{"formula": "cubic (zinc-blende) ZnS(110) with a 1:1 H2S:top-layer Zn ratio, one third of the H2S split to SH + H", "case": "surface S atom (bonded to 2 H; donating 2 H bonds to S; 1.9 Å above the adsorbate-free surface's top heavy atom) beside reacted EtSH (bonded to the surface, from which H2S came loose), 0.82 nm⁻² coverage", "xc": "HSE06 ΔSCF on r2SCAN+rVV10 geometries", "remark": "its lab check passed, but had no case like this; the surface is metastable, as it has a lower form; other products may be lower", "S 2p3/2 core ionization energy (relative to the vacuum level of the surface with no adsorbate, calibrated using one experimental peak) [eV]": 168.18, "sulfur 2p3/2 core-electron binding energy shift (ΔCEBE) from the same level in the substrate [eV]": 1.82}